DFT results

Calculations on MgFe2SnO6 (R3) with r2SCAN+U yield a me* (DOS) of 7.7 m0, an effective conduction band density of states (300 K) of 5.4e+20 cm^-3, a splitting between the lowest CB and the next like-spin CB of 0.04 eV, a separation between the spin-up and spin-down conduction band minima of 0.03 eV, an effective mass of holes of 2.9 m0 and a hole DOS effective mass of 3.2 m0.

Calculations on Ac2AgPuO8 (P-1) with r²SCAN yield a me* (DOS) of 1.1 m0, an effective conduction band density of states (300 K) of 2.7e+19 cm^-3, a splitting between the lowest CB and the next like-spin CB of 0.45 eV, a separation between the spin-up and spin-down conduction band minima of 0.21 eV, an effective mass of holes of 5.4 m0 and a hole DOS effective mass of 9.4 m0.

Calculations on NaMgTeI (P3m1) with r2SCAN+rVV10 yield a me* (DOS) of 0.22 m0, an effective conduction band density of states (300 K) of 2.6e+18 cm^-3, an energy difference between the first and second conduction bands of 1.45 eV, an effective mass of holes of 1.1 m0, a hole DOS effective mass of 2.6 m0 and an effective density of states at the valence band edge at 300 K of 1e+20 cm^-3.

Calculations on Sr3CrP3 (Cmce) with r2SCAN+rVV10 yield a me* (DOS) of 3.0 m0, an effective conduction band density of states (300 K) of 1.3e+20 cm^-3, a splitting between the lowest CB and the next like-spin CB of 0.00 eV, a separation between the spin-up and spin-down conduction band minima of 0.58 eV, an effective mass of holes of 2.4 m0 and a hole DOS effective mass of 2.0 m0.